DFT results

Compound, Symmetry, Functional, Result
potassium thulium oxide (KTmO2), "R-3m, No. 166", r2SCAN, V/N 15.3 A^3/atom
Cr2Si2O7, "C2/m, No. 12", r2SCAN, calculated density 3.93 g/cc; decomposition energy ΔEd (compound minus competing phases) 95 meV per atom; cohesive energy Ec 5.95 eV/atom